DFT results

T-phase (P42/nmc) Hf0.5Zr0.5O2 (001) film with 6 layers of metal ions and vacuum on both sides, indexed on a 3.6 × 3.6 × 5.2 Å cell, Hf and Zr in alternate planes, 2×1 cell, bare; one-shot HSE06 on r2SCAN+rVV10 orbitals and geometries (remark: not checked against measurements); energy of the crystal that it was cut from relative to the bulk monoclinic (P21/c) phase 125.5 meV per cation
free-standing ZrO2 slab (parent phase: non-polar orthorhombic Pbcn, orientation: (010), cation layers: 8), indexed on a 5.0 × 5.6 × 5.2 Å cell, bare; LDA on r2SCAN+rVV10 geometries (remark: not checked against measurements); energy of the crystal that it was cut from relative to the bulk monoclinic (P21/c) phase 198.1 meV per cation
a free-standing (010) film of 4 cation layers cut from polar orthorhombic (Pca21) HfO2, polar axis c, with 2 × (O replaced by 2 F) on each face per 26 Å² cell; r2SCAN+rVV10 (remark: not checked against measurements); energy of the crystal that it was cut from relative to the bulk monoclinic (P21/c) phase 44.8 meV per cation